First-principles data

With r²SCAN+rVV10, we obtain for the reaction O-H* + MoCl5 → O-MoCl4* + HCl at a full inhibitor layer of pinacolborane (bound by HBpin + H* → BC6H12O2* + H2; 2.8 per nm²) on amorphous SiO₂ with 4.1 OH/nm² (in-plane cell area 1.45 nm²) (remark: one patch of a glass that a learned potential made; the reference layer relaxed to a lower form; the slab has a lower form) a Bader charge of the reacting O atom at the transition state of -1.40 e, a Bader charge of the reacting H atom at the transition state of 0.47 e, a Bader charge of the reacting Mo atom at the transition state of 2.18 e and a Bader charge of the reacting Cl atom at the transition state of -0.43 e.
With ωB97M-V//ωB97X-D3(BJ), we obtain for F⁺ fragment ion production via e⁻ + GeF₃(NH₂) → GeF₂(NH₂) + F⁺ + 2e⁻ in the gas phase (remark: not checked against measurements) a 0 K thermochemical limit for the reaction of 22.74 eV.
Calculations on an O atom (bonded to 3 In and 1 Zn; 3.30 Å from the defect) at interstitial H (charge +1; as a hydroxyl; nearest metals Zn at 2.6 Å, In at 2.7 Å, In at 2.7 Å, In at 2.9 Å and Zn at 2.9 Å) in amorphous indium gallium zinc oxide with an atomic ratio of In:Ga:Zn = 5:1:6 with HSE06 on r²SCAN geometries (remark: such values missed their lab check; a learned potential made the glass) yield a ¹⁷O QCC (C_Q) of -2.43 MHz.
With rev-vdW-DF2, we obtain for an ordered monolayer of the carboxylic acid C7H6O2 (R-COOH → RCOO* + H*, R = phenyl, H* on a surface anion) on clean (0001) facet of α-phase Al₂O₃ (molecular coverage 2.56 nm⁻², 1 per periodic cell) (remark: this kind of calculation missed its lab check) a d_SAM (top uncoated-surface atom to top adsorbate atom, excl. H) of 4.1 Å.
With harmonic transition-state theory on r²SCAN+rVV10//rev-vdW-DF2, we obtain for the H-transfer step from adsorbed CCOH to the Ir(211) surface, CCOH* → CCO* + H* (remark: the same calculation in rev-vdW-DF2 missed its lab check on barriers) a log10 of the forward rate coefficient in s⁻¹ at 200 °C of 2.3, a log10 of the forward rate coefficient in s⁻¹ at 300 °C of 4.2, a log10 of the forward rate coefficient in s⁻¹ at 400 °C of 5.5 and a base-10 logarithm of the per-site reverse rate constant in s⁻¹ at 300 °C and unit coverages of 1.0.
Calculations on an O atom (of a hydroxyl; neighbours Ga at 2.09 Å (which has 5 O), In at 2.11 Å (5 O), Zn at 2.23 Å (5 O); H at 0.991 Å; 0.99 Å from the defect) at interstitial H (charge +1; as a hydroxyl; nearest metals In at 2.5 Å, Ga at 2.6 Å, Ga at 2.7 Å, Zn at 2.7 Å and In at 3.0 Å) in amorphous InGaZnO4 (1 eV broadening, energy scale calibrated to ZnO's measured peak) with r²SCAN with half a core hole (remark: not checked against measurements; a learned potential made the glass) yield an O K-edge σ_abs at peak 1 of 2 of 1.02 Mb and a X-ray absorption cross-section σ at the 2nd of 2 O K-edge peaks of 1.22 Mb.
Calculations on HF-covered Si(110):H (one H atop each top-layer Si atom, 2.4 adsorbed HF per nm²) (1.25 nm² slab cell) with r²SCAN+rVV10 (remark: a rebuilt layer, which a real surface needn't reach; from a provisional projection) yield a mean H-Si ICOHP for added hydrogen bonded to 1 Si of -6.17 eV and a mean ICOBI per H–Si bond, added H with 1 Si neighbors of 0.93.
With scalar-relativistic MP2, we obtain for the Mg–Tl pair (neutral atoms, isolated) (head-on impact, CM-frame energies, lowest electronic state obtained) (remark: not checked against measurements) a distance of closest approach at 1000 eV of 0.564 Å.
With r²SCAN+rVV10, we obtain for single Zr atom on freestanding monolayer h-BN with a tetravacancy (one N and its three nearest neighbours missing) (adsorption minimum, periodically repeated 68-atom sheet) a HOMO level, with the atom-side vacuum level as zero of -5.84 eV and a bottom empty electronic level, measured from the vacuum level on the side where the atom sits of -5.32 eV.
Calculations on the attack of aqueous F⁻, accompanied by NH₄⁺, on SiGe (modeled by the Ge(SiH₃)(OH)₂-SiH₃ cluster) with rupture of the Ge–Si bond (1 M pre-complexed etchant, +3 explicit H2O, associative route) with ωB97M-V/SMD//B3LYP-D4 (remark: this method missed its lab check) yield a ΔG(separated reactants → reactant complex) at 25 °C of 16.8 kJ mol⁻¹, a Gibbs energy of activation Δ‡G for TS1 measured from the isolated reactants (formation of the Ge-F bond, 25 °C) of 31.7 kJ mol⁻¹, a Gibbs energy change from the separated reactants to the first intermediate (adduct) at 25 °C of 25.5 kJ mol⁻¹, a Gibbs energy of the Ge–Si cleavage transition state (TS2) at 25 °C measured from the reactants at infinite separation of 126.0 kJ mol⁻¹, a Gibbs free energy of the second intermediate (bond cleaved, new group on the central atom) relative to the separated reactants at 25 °C of 120.2 kJ mol⁻¹ and a ΔG‡ of TS3 (step with 2 H transfers) with respect to the separated reactants at 25 °C of 135.8 kJ mol⁻¹.
Calculations on Sn on In's site beside a vacancy of Se in free-standing monolayer InSe with r²SCAN+rVV10 (remark: such values missed their lab check) yield an acceptor level (-/0) above E_v of 1.53 eV, an acceptor level (-/0) below E_c of 0.54 eV and a (0/-1) transition level referenced to vacuum of -4.74 eV.
With B2GP-PLYP-D3(BJ)//ωB97X-D3(BJ), we obtain for gaseous CoH2 (name: cobalt dihydride) (remark: not checked against measurements; lacks the spin-orbit correction) an ionization energy without geometry relaxation of 9.99 eV.
Calculations on SiHBr₃ adsorbate on TaSi₂(101̄2), Si-terminated with rev-vdW-DF2 yield a ΔZPE of adsorption of 0.02 eV, a sum of net atomic Bader charges over the adsorbate of -0.03 e, an adsorption-induced work function change at a coverage of one adsorbate per 1.53 nm² of -0.25 eV and a highest-frequency harmonic mode of the adsorbate of 2211 cm-1.
Calculations on the surface reaction COH_ads → OH_ads + C_ads at the Al/Sc-terminated (111) surface of Al₃Sc with harmonic transition-state theory on rev-vdW-DF2 (remark: this method missed its lab check on barriers; an adsorbed atom has sunk below the surface; no saddle, as the path falls straight to the products) yield a base-10 logarithm of the per-site reverse rate constant in s⁻¹ at 300 °C and unit coverages of -11.5.
With r²SCAN+rVV10//rev-vdW-DF2, we obtain for the reaction 2 MoOF4(g) + 2 NH3(g) → Mo(s) + MoO2F2(g) + N2(g) + 6 HF(g) (remark: this method missed its lab check, putting depositions too far uphill) a reaction energy without zero-point or thermal corrections of 4.25 eV, a Gibbs free energy change at 200 °C for gaseous reactants and products each at 1 bar of 1.38 eV, a Gibbs free energy change at 300 °C for gaseous reactants and products each at 1 bar of 0.83 eV and a Gibbs free energy change at 400 °C for gaseous reactants and products each at 1 bar of 0.28 eV.
With HSE06 (partly with r²SCAN force constants) + T-matrix and Boltzmann transport, we obtain for a C dopant on a Zr site in baddeleyite (zirconium(IV) oxide) (uncharged, C shifted off its lattice site, akin to an interstitial next to a vacancy, 1E20 defects per cm³, mean over directions) (remark: the same calculation in r2SCAN missed its lab check; the host's anharmonic force constants fit less well than usual) a κ_L (300 K, boundary MFP 20 nm) of 4.17 W/m-K, a κ_L (300 K, boundary MFP 100 nm) of 5.80 W/m-K and a κ_L (300 K, boundary MFP 1000 nm) of 7.64 W/m-K.
With r²SCAN on HSE06 geometries, we obtain for a C dopant on an O site in monoclinic hafnium(IV) oxide (space group P2₁/c, monoclinic) (charge +3, spin 1/2, on the O site with 3 Hf at a mean 2.08 Å, about C1 symmetry, nucleus: O with 1 C at 1.38 Å and 2 Hf at 2.20 Å, 1.38 Å from the atom with the most spin) (remark: in a test radical the isotropic part was over 25% off the all-electron value) an isotropic ¹⁷O HFCC of -20.7 MHz and an axial component of the ¹⁷O hyperfine tensor, (A∥ − A_iso)/2 of -18.0 MHz.
With RPBE//rev-vdW-DF2, we obtain for CH₃CH* dissociation into CH₃* and CH* on Rh(211) (remark: not checked against measurements) a surface reaction energy ΔE, each adsorbate in its own cell of -0.11 eV.
Calculations on a substitutional In atom in the top layer of Nb(110) with rev-vdW-DF2 (remark: this method missed its lab check on pure metals) yield a substitution energy of In for Nb (In referenced to gas-phase InH₃ minus 3/2 H₂, Nb to solid Nb) of -3.11 eV and an E_segr from a like site at 4.6 Å depth to this site (negative if exothermic) of -0.86 eV.
With HSE, we obtain for interstitial O in amorphous In-Ga-O with an In/Ga atomic ratio of 3/1 (local structure when q = 0: peroxide unit, O–Ga/O–In = 1.96/2.20 Å for one O and 1.88/2.56 Å for the other) (remark: a learned potential made the glass; not checked against measurements, and a related check on crystals missed; a single hole may be bound too weakly; one site in one model) a correlation energy U of -0.79 eV.
With ωB97X-D3(BJ), we obtain for the gas-phase reaction between MoO₂F₂ and Si₂H₆ yielding the addition product MoO(SiH₃O)(SiH₃)F₂ a S(products) − S(reactants) at 298 K and 1 bar of -146.1 J/(mol K) and a ΔZPVE from reactants to products of 8.1 kJ mol⁻¹.
Calculations on a single Na impurity atom in H-free SiOC glass with 9% C (charge state +1, averaged over the lowest-energy site in each cell) with r²SCAN (remark: this method missed its lab check; the glass is a bond-switching model) yield a nearest-neighbor distance of Na of 2.41 Å.
Calculations on the Zr–Lu pair (neutral atoms, isolated) (lowest-lying state found, measured from the free-atom dissociation limit) with scalar-relativistic PBE0 (remark: not checked against measurements) yield an energy relative to the separated atoms at R = 0.8 Å of 571.9 eV, an energy relative to the separated atoms at R = 0.9 Å of 347.6 eV, an energy relative to the separated atoms at R = 1 Å of 214.1 eV, an energy relative to the separated atoms at R = 1.1 Å of 133.9 eV, an energy relative to the separated atoms at R = 1.2 Å of 85.00 eV and an energy relative to the separated atoms at R = 1.3 Å of 54.37 eV.
Calculations on an O atom (bonded to 2 In and 1 Ga; 2.35 Å from the defect) at an O vacancy holding two H (charge +2; as one H on metal and a hydroxyl; the missing O was bonded to 1 In, 1 Ga and 2 Zn; nearest metals In at 1.8 Å, Zn at 2.0 Å, Zn at 2.2 Å, Ga at 2.4 Å and Zn at 3.6 Å) in amorphous indium gallium zinc oxide with an atomic ratio of In:Ga:Zn = 2:1:1 with r²SCAN (remark: not checked against measurements; a learned potential made the glass; without the cell's charged background, about 0.2 eV higher per unit of positive charge; with the core hole its sign may differ) yield an initial-state oxygen 1s core-electron binding energy minus its mean value in the film without defects of -0.35 eV and an initial-state oxygen 1s core-electron binding energy minus that of the same atom without the defect of 0.14 eV.